Simulation summary

One Ar atom in amorphous Sc2O3 (at one cell's bottleneck, in a ring of 4 Sc and 4 O atoms, centred 1.71 Å from the nearest atom of the undisturbed glass, closest contact Ar to O 2.35 Å) was studied in r2SCAN on r2SCAN+rVV10 geometries (remark: not checked against measurements; a learned potential made the glass; bonds of the glass change; a lower path may be missing), where its energy barrier for permeation from the gas phase to the highest saddle point on the most favourable path through the glass equals 5.15 eV and its migration energy Em (deepest site to the peak of the lowest-barrier path across the glass) equals 2.52 eV.
CH3CH(CH3)OH(a) → CH3CH(CH3)O(a) + H(a) on the Mo(110) surface with a preadsorbed chlorine density of 8.0 atoms/nm² (cell cross-section 1.12 nm^2) was studied in optB88-vdW//rev-vdW-DF2 (remark: the same calculation in rev-vdW-DF2 missed its lab check on clean surfaces' barriers; any barrier to entering the layer is left out), where its saddle-point energy with respect to the gaseous reactant equals 0.18 eV.
Within r2SCAN on HSE06 geometries, the (Mg_{Al} + Hf_{Al}) complex in w-AlN (charge -1, spin 1/2, about Cs symmetry, nucleus: Hf with 5 N at 2.04 to 2.92 Å, part of the defect and with the most spin) (remark: hardly checked against measurements for such a metal; the orbital term is left out, and may be large; the isotropic part lacks core polarization) is found to have an A_iso(¹⁷⁷Hf) of 94.8 MHz and a ¹⁷⁷Hf anisotropic hyperfine parameter b (A∥ = a + 2b) of 24.0 MHz.
An O atom (neighbours Ga at 1.85 Å (which has 4 O), Zn at 1.88 Å (4 O), Zn at 1.91 Å (4 O)) in amorphous GaZnO_x (Ga/Zn = 1/5) (melt-quench model no. 2, without defects, 1 eV smearing, energy calibration from the experimental ZnO peak position) was studied in r2SCAN with half a core hole (remark: such values missed their lab check; a learned potential made the glass), where its rising-edge energy at 0.25 Mb in the O K-edge absorption spectrum equals 531.90 eV, its O K-edge XAS centroid (528–548 eV) equals 539.06 eV, its photon energy of the 1st of 3 absorption maxima at the oxygen K edge equals 536.3 eV, its E_peak (O K-edge XAS, 2nd of 3 peaks) equals 538.9 eV and its O K-edge XAS peak energy E_peak (3rd of 3) equals 546.8 eV.
Within transition-state theory on RPBE with r2SCAN+rVV10's prefactor, a single Re atom adsorbed on Cu(100) (remark: the same calculation in r2SCAN+rVV10 missed its lab check on barriers; functionals disagree on its spin) is found to have a single-path hopping rate in the most favorable direction at 25 °C of 4.7 s⁻¹, a single-path hopping rate in the most favorable direction at 100 °C of 1100 s⁻¹, a single-path hopping rate in the most favorable direction at 250 °C of 510000 s⁻¹ and a single-path hopping rate in the most favorable direction at 400 °C of 1.6e+07 s⁻¹.
Within HSE, an O-vacancy–2H complex near the interface of a HfO2 overlayer on Si(001) (2.7 Å into amorphous HfO2 from interface 1, the upper Si(001) face against HfO2) (remark: one site in one model; the passivant doesn't stay bonded at the defect; this method missed its lab check) is found to have an E(+4/+2) − EV, with EV of Si of 0.01 eV.
Within r²SCAN, an O atom (bonded to 3 In and 1 Zn; 2.84 Å from the defect) at interstitial H (charge +1; as a hydroxyl; nearest metals In at 2.6 Å, In at 2.7 Å, In at 2.8 Å, In at 2.9 Å and In at 3.0 Å) in amorphous In-Zn oxide (In:Zn = 2:1) (remark: not checked against measurements; a learned potential made the glass; without the cell's charged background, about 0.2 eV higher per unit of positive charge; with the core hole its sign may differ) is found to have an initial-state ΔBE(O 1s) vs. the O mean in the defect-free film of 0.08 eV and an initial-state O 1s core-level shift (CLS) from the same atom's binding energy in the pristine structure of 0.04 eV.
a single O adatom on bare CoSi2(111), ending in a Si-Co-Si trilayer was studied in transition-state theory on RPBE with r2SCAN+rVV10's prefactor (remark: the same calculation in r2SCAN+rVV10 missed its lab check on barriers), where its single-path hopping rate in the most favorable direction at 25 °C equals 69000 s⁻¹, its single-path hopping rate in the most favorable direction at 100 °C equals 3e+06 s⁻¹, its single-path hopping rate in the most favorable direction at 250 °C equals 2.3e+08 s⁻¹ and its single-path hopping rate in the most favorable direction at 400 °C equals 2.5e+09 s⁻¹.